Computed values

DFT-PBEsol predicts that W replacing Si in 4H-carborundum (4H, Si(k) site, charge state +1, 1 unpaired electron) (remark: its small supercell probably lowers the symmetry; rough, as its electronic state depends on the k-points; the force constants are rough; sensitive to a small gap between the defect's levels) has an on-site force constant of W along the softest direction of 18.2 eV/Å², an on-site IFC of W (intermediate axis) of 31.1 eV/Å² and a maximum principal value of the onsite force-constant tensor Φ<sub>ii</sub> of the tungsten atom of 39.0 eV/Å².
DD-PBE0 on HSE06 geometries gives a complex of an O monovacancy and Sr replacing Hf in polar orthorhombic hafnium dioxide (space group Pca2<sub>1</sub>, No. 29) (charge +1, spin 1/2, on the O site with 3 Hf at a mean 2.10 Å, about C1 symmetry, nucleus: Sr with 7 O at 2.30 to 2.72 Å, part of the defect, 2.67 Å from the atom with the most spin) (remark: this charge is never the stable one; the electron may be partly the host's own; the isotropic part lacks core polarization) an isotropic HFC of ⁸⁷Sr of -1.54 MHz and a b(⁸⁷Sr) (hyperfine convention A∥ = a + 2b) of -1.63 MHz.
DD-PBE0 on HSE06 geometries predicts that a complex of N replacing O and Li replacing Mg in magnesia (charge +1, spin 1/2, about C1 symmetry, nucleus: Li with 1 N at 1.90 Å and 5 O at 1.92 to 2.30 Å, part of the defect, 1.9 Å from the atom with the most spin) (remark: this charge is never the stable one) has a ⁷Li Fermi contact coupling A<sub>iso</sub> of -2.50 MHz, a lithium-7 axial hyperfine parameter (A∥ − a<sub>iso</sub>)/2 of 2.68 MHz, a C<sub>Q</sub>(⁷Li) of 0.18 MHz and a net unpaired spin inside the atomic Voronoi polyhedron of -0.003 electrons.
r²SCAN+rVV10 on r²SCAN geometries predicts that an excess Ir atom in non-crystalline Ga<sub>2</sub>O<sub>3</sub> (average of the lowest-energy sites of the cells) (remark: not checked against measurements; a learned potential made the glass) has an E(3+/+) - E<sub>VBM</sub> of 1.54 eV.
DD-PBE0 on HSE06 geometries gives Ca replacing Al in aluminium nitride (charge 0, spin 1/2, about Cs symmetry, nucleus: Al with 4 N at 1.88 to 1.90 Å, 3.28 Å from the atom with the most spin, mean of 2 alike) (remark: the isotropic part lacks core polarization) an isotropic ²⁷Al HFCC of 0.37 MHz and a ²⁷Al anisotropic hyperfine constant b (A∥ = a + 2b) of 0.51 MHz.
DFT-r2SCAN gives one C atom captured by the N monovacancy in Ta<sub>4</sub>N<sub>3</sub> (space group I4/mmm, No. 139) (energetically preferred N site, 6 Ta in the coordination shell of C) a C vibrational energy ħω (lowest of three modes, frozen host lattice) of 84 meV, a ħω_2 of C in the frozen host (ω<sub>1</sub> ≤ ω<sub>2</sub> ≤ ω<sub>3</sub>) of 86 meV and an energy of the highest of the three local vibrational modes of C in a frozen host lattice of 86 meV.
r²SCAN-D4//ωB97X-D3(BJ) gives the gas-phase dissociative ionization e⁻ + Co(SiH3)(CO)2 → Co(SiH3)(CO)⁺ (rearranged) + CO + 2 e⁻ (remark: not checked against measurements; a ground state's spin is unsure) a minimum energy thermochemically required for the reaction at 0 K of 8.80 eV.
rev-vdW-DF2 gives O in a subsurface interstitial site of stepped Ir(211) (weakest-bound O at 5.5 atoms/nm² (4/cell), most stable site at 2.15–4.3 Å depth, others still adsorbed) a maximum displacement d<sub>max</sub> of any host atom in response to all O in the supercell of 0.40 angstrom and an elastic energy stored in the cell's host lattice by all its oxygen atoms of 2.98 eV.
DFT-HSE06 gives Mn replacing Ge in rutile germanium oxide (space group P4<sub>2</sub>/mnm, No. 136) (charge -1, spin 2, about D2h symmetry, nucleus: O with 2 Ge at 1.81 Å and 1 Mn at 2.04 Å, 2.04 Å from the atom with the most spin, mean of 2 alike) a smallest-magnitude principal value of the ¹⁷O hyperfine tensor of -19.3 MHz, a ¹⁷O principal hyperfine coupling constant (middle by magnitude) of -20.6 MHz, a principal component of A(¹⁷O) with the largest absolute value of -26.1 MHz and a core-polarisation term of the isotropic ¹⁷O HFCC of 1.32 MHz.
LAK ΔSCF on r²SCAN geometries gives an O atom (of a hydroxyl; neighbours Ga at 1.90 Å (which has 4 O), Zn at 1.98 Å (4 O), Zn at 2.46 Å (3 O); H at 0.987 Å; 0.99 Å from the defect) at interstitial H (charge -1; as a hydroxyl; nearest metals Ga at 2.4 Å, Zn at 2.5 Å, Zn at 2.6 Å, Zn at 2.6 Å and Ga at 2.7 Å) in amorphous Ga-Zn mixed oxide with a molar Ga-to-Zn ratio of 2:1 (remark: a learned potential made the glass; metals trap two of the electrons; includes a lasting rearrangement of the glass; without the cell's charged background, about 0.2 eV higher per unit of positive charge) an O 1s binding energy relative to the average for oxygen in the defect-free film of 1.47 eV.
rev-vdW-DF2 predicts that the band of the wag of NH2 bonded to Hf and Si (mixed with the twist of NH2 bonded to Hf and Si; one mode per cell) at the reacting site after the step N-H* + HfCl4 → N-HfCl3* + HCl on β-Si<sub>3</sub>N<sub>4</sub>(10-10) functionalized with NH<sub>2</sub> at 4.5/nm² and NH at 4.5/nm² (cell area 1.3 nm²) (remark: not checked against measurements; the product may have lower forms) has an IR intensity per cell with the field normal to the surface of 28 km/mol.
r²SCAN-D4/SMD//B3LYP-D4 predicts that the aqueous oxidation of the Si-Si bond of Si(OH)3-SiH2BH3⁻ (a cluster model of boron-doped silicon) by peracetic acid (3 further explicit waters, etchant at 1 mol/L, multistep oxidation) (remark: this method missed its lab check) has a Gibbs free energy of the reactant complex relative to the separated reactants at 25 °C of 9.3 kJ mol⁻¹, a ΔG‡(TS1) vs. separated reactants (Si–O formation, 25 °C) of 78.0 kJ mol⁻¹, a free energy of intermediate 1 (adduct) at 25 °C with respect to the separated reactants of 58.1 kJ mol⁻¹, a G<sub>rel</sub> of intermediate 2 (adduct, 25 °C, reference: reactants at infinite separation) of 46.9 kJ mol⁻¹, a Gibbs energy of the third transition state relative to the separated reactants (Si-O forms, Si-Si breaks, O-O breaks and 2 H transfers, 25 °C) of 38.9 kJ/mol and a ΔG(separated reactants → product complex) at 25 °C of -531.5 kJ mol⁻¹.